With HSE06 hybrid DFT, we obtain for C at the position of one O atom in amorphous Al2O3 between Ru(0001) electrodes (8.7 angstrom from the electrode's outer atomic plane at interface no. 1, inside non-crystalline Al2O3, bonding partners 3 Al, 10.5×10¹³ per square centimetre) (remark: one site in one model; the defect moves or rebonds away from this site; includes another atom's leaving its site; includes a false magnetism of the electrode) a defect charge q for the Fermi level at that of the electrode of 0.00 e, a number of electrons the electrode gains from the defect, from Bader analysis of 0.02, a nearest-neighbor distance of the C atom, to O of 1.540 Å and a qB(C), the net Bader charge of -1.73 e.